First-principles data

[PBE0-D3(BJ)//ωB97X-D3(BJ)] the gas-phase dissociative electron attachment e⁻ + AsH2(OEt) → AsH2 + OEt⁻ (remark: not checked against measurements): thermochemical threshold energy at 0 K = 1.19 eV
[GGA-PBEsol] La on Hf's site in a stack of monoclinic HfO2(010) between TiN(001) electrodes, 2.8 Å from the electrode's outer plane at interface 1, at a site bonded to 7 O, 9.4×10¹³ per cm² (remark: one site in one model): number of Bader electrons that the electrode gains from the defect = -0.36, Bader charge of the La atom = 2.06 e
[GGA-PBEsol] wurtzite Al0.67Sc0.33N alloyed with La at 8.33% of the cation sites, (0001) film under 0% biaxial strain, one quasirandom Al28Sc16La4N48 supercell, lowest of the unconstrained polarization-reversal paths found, 48 f.u. reversed (remark: not checked against measurements): switching barrier = 58.2 meV per formula unit
[GGA-PBEsol] NiSi2, densely packed, square-faceted A step on the (111) facet, fluorite-type, stepped (335) surface, no reconstruction, full Si-Ni-Si terrace termination, terrace width = 12.1 Å, step height = 1 layer, minimum-energy edge (PBEsol, mid-range μ), CN_min = 5 (Si), stoichiometric (remark: the same calculation in r2SCAN+rVV10 missed its lab check): step formation energy per period = 750 meV, step formation energy per length = 196.8 meV/Å
[r2SCAN + a Boltzmann-Landauer line model] a polycrystalline L12 Al3Sc interconnect line with a 1 nm nonconducting liner, trench twice as deep as wide, 295 K, diffuse walls, grain length a third of the conductor's width (remark: not checked against measurements; some of the line model's inputs missed their lab checks; the grain boundaries' resistance may depend on the cell): resistance per length (12 nm wide trench) = 3080 Ω/μm
[RPBE] Mo/Ti(0001) (single adatom, 1.5% biaxial tensile strain) (remark: not checked against measurements; functionals disagree on its spin): hopping diffusion barrier in the easiest direction = 0.163 eV, barrier for exchange with a surface atom = 0.744 eV
[LAK on r2SCAN geometries] amorphous In-Ga-Zn-O (In:Ga:Zn = 1:1:2), O atom (bonded to 1 Ga and 3 Zn; 3.89 Å from the defect) at interstitial H (charge -1; as H on metal; nearest metals Zn at 1.7 Å, In at 1.9 Å, Zn at 2.3 Å, Zn at 2.9 Å and Ga at 3.1 Å) (remark: such values missed their lab check; a learned potential made the glass; usually not the lowest form at this charge; includes a lasting rearrangement of the glass): quadrupole coupling C_Q of ¹⁷O = -1.01 MHz
[r²SCAN] antipolar orthorhombic (Pbca) Hf0.5Zr0.5O2 with Sc on 6.25% of the cation sites and compensating vacancies on 1.56% of the O sites, clamped to the polar phase's (111) plane at 0% biaxial strain, in its own lowest orientation, one quasi-random Hf15Zr15Sc2O63 cell (remark: not checked against measurements): calculated band gap (counting any defect levels) = 4.06 eV
[transition-state theory with Eckart tunneling on ωB97M-V//ωB97X-D3(BJ)] gas-phase ligand exchange Pt(MeCp)(CH3)3 + SiH2I2 → Pt(MeCp)(CH3)2I + SiH2ICH3 (remark: not checked against measurements; part of the path wasn't followed, so the barrier may be higher): log10 of the reaction probability per collision (100 °C, high-pressure limit) = -27.8, log10 of the reaction probability per collision (200 °C, high-pressure limit) = -23.5, log10 of the reaction probability per collision (300 °C, high-pressure limit) = -20.6, log10 of the reaction probability per collision (400 °C, high-pressure limit) = -18.6
[r2SCAN+rVV10] (0001) surface of β-Si3N4 bearing 6.0 NH2 and 6.0 NH per square nanometer, band of the C-H stretch of CH3 bonded to N (the highest in wavenumber of 4 such; one mode per cell) at the reacting site after the step N-H* + Hf(NEtMe)4 → N-Hf(NEtMe)3* + HNEtMe, 1.5 nm² per periodic cell (remark: the product may have lower forms): mean length of the stretching bonds = 1.090 Å, Cartesian force constant between the bond's two atoms (along the bond) = 30.2 eV/Å²
[PBEsol on HSE06 geometries] non-crystalline ZrO2 layer over a non-crystalline Al2O3 underlayer, interstitial H (charge -1; 2.0 Å into the amorphous Al2O3 from the interface; nearest its centre are H at 0.0 Å, Al at 1.6 Å and Al at 2.0 Å) in a stack (remark: atoms' shifts narrowly missed their lab check; one small model of the interface; includes a wider rearrangement of the stack): initial-state Al 2p binding-energy shift caused by the defect (one atom 1.6 Å from the defect's centre) = -0.85 eV, initial-state Al 2p binding-energy shift caused by the defect (one atom 2.0 Å from the defect's centre) = -0.33 eV, initial-state O 1s binding-energy shift caused by the defect (one atom 2.2 Å from the defect's centre) = -1.00 eV, initial-state O 1s binding-energy shift caused by the defect (one atom 2.3 Å from the defect's centre) = -0.45 eV, initial-state O 1s binding-energy shift caused by the defect (one atom 2.5 Å from the defect's centre) = -0.07 eV, initial-state O 1s binding-energy shift caused by the defect (one atom 2.6 Å from the defect's centre) = -0.60 eV
[HSE06 on r2SCAN geometries] a-InGaZnO4 obtained at a quenching rate of 270 K ps⁻¹, O atom (bonded to 3 In and 1 Ga at 1.87 to 2.33 Å), undefected host, quenched structure no. 3 (remark: such values missed their lab check; a learned potential made the glass): quadrupole coupling C_Q of ¹⁷O = 2.78 MHz
[transition-state theory on optB88-vdW//r2SCAN+rVV10] clean Rh(111), reaction HfCl4 → HfCl3* + Cl*, 10 Pa gas pressure, 0.99 nm² cell (remark: r2SCAN+rVV10 missed its lab check on sticking probabilities; its electronic state is in doubt; r2SCAN+rVV10's magnetism here may be an artefact): Arrhenius activation energy of the reaction from the adsorbed state (250 °C) = 0.23 eV, log10 of the rate constant of the reaction from the adsorbed state in s⁻¹ (250 °C) = 10.5, log10 of the reverse rate constant in s⁻¹ (250 °C) = 11.4, log10 of the forward rate per site in s⁻¹, ignoring the reverse reaction (250 °C) = 4.1
[r2SCAN+rVV10] pristine (0001) facet of α-phase Al2O3, C atom (bonded to 3 H and Si; C-Si 1.85 Å) of intact adsorbed SiMe2(NMe2)2, 0.73 nm⁻² coverage (remark: at best metastable, as a reacted form is lower): bond length C-H = 1.09 Å, height above the adsorbate-free surface's top heavy atom = 2.6 Å
[RPBE//rev-vdW-DF2] CH2C/Ir(211) adsorption system (remark: the same calculation in rev-vdW-DF2 missed its lab check): formation energy (against CH4(g) and H2(g)) = 1.98 eV
[r2SCAN-D4//ωB97X-D3(BJ)] gas-phase dissociative ionization e⁻ + TiMeCl → TiCl⁺ + CH3 + 2 e⁻ (remark: not checked against measurements): thermochemical threshold energy at 0 K = 9.74 eV